Computed values

YbLa2O4I [P4/mmm, tetragonal], (001) biaxial strain, ε = +3%; r²SCAN (remark: 4f levels left out); ΔE vs. the undeformed cell: 20.24 meV atom⁻¹; half-trace of the in-plane stress tensor (compression negative): 5.553 GPa
NbV2Sb [Ama2, orthorhombic]; r²SCAN+D3(BJ); ΔEf: -0.29 eV/atom